Tl2Se (thallous selenide) in P-3m1, no. 164; optPBE-vdW; G_VRH 7.75 GPa; modulus of elasticity (Hill average) 19.98 GPa; C11 32.91 GPa; C12 11.21 GPa; C13 12.73 GPa; C33 14.87 GPa
Cd4HgZnS6 in P3m1, no. 156, lattice parameters set to Cd4HgZnSe6 values; PET-OMAD-S (machine-learned potential); G_VRH 19.11 GPa; modulus of elasticity (Hill average) 47.95 GPa; C11 57.61 GPa; C12 22.24 GPa; C13 16.21 GPa; C33 68.69 GPa
Fe2CuAlC in P4/mmm, no. 123; r2SCAN (remark: doubtful); G_VRH 80.25 GPa; modulus of elasticity (Hill average) 209.3 GPa; C11 351.2 GPa; C12 104.8 GPa; C13 89.47 GPa; C33 334.3 GPa
Pd3CoPtNi5 in Pm, no. 6; PET-OMat-S (machine-learned potential); G_VRH 75.10 GPa; modulus of elasticity (Hill average) 198.7 GPa; Hill-averaged Poisson ratio 0.323; polycrystalline P-wave velocity 5.043 km s⁻¹; aggregate shear-wave velocity VS 2.581 km s⁻¹; ΘD (elastic) 368.3 K
Pt5Cu3 in R-3m; MACE-MPA-0 (machine-learned potential); G_VRH 73.60 GPa; modulus of elasticity (Hill average) 198.1 GPa; C11 347.4 GPa; C12 170.1 GPa; C13 143.3 GPa; C33 321.4 GPa
NaLiCrO4 in I-4, no. 82; PET-OMat-S (machine-learned potential); G_VRH 11.10 GPa; modulus of elasticity (Hill average) 29.84 GPa; C11 43.32 GPa; C12 23.83 GPa; C13 27.53 GPa; C33 43.27 GPa
WTa3Co7Cu in P3m1, no. 156; EAM (force field); G_VRH 65.61 GPa; modulus of elasticity (Hill average) 177.0 GPa; C11 293.6 GPa; C12 146.3 GPa; C13 143.3 GPa; C33 306.1 GPa
Fe6AlGe in P4/mmm; PET-OMat-S (machine-learned potential); G_VRH 59.10 GPa; modulus of elasticity (Hill average) 155.1 GPa; C11 166.5 GPa; C12 124.3 GPa; C13 121.7 GPa; C33 170.7 GPa